Simulation summary

| Compound | Symmetry | System | Method | Calculated lowest direct bandgap [eV] |
|---|---|---|---|---|
| SnGeO4 (100) surface | Cmmm, #65 | slab thickness = 9.7 Å | HSE06@PBE | 2.154 |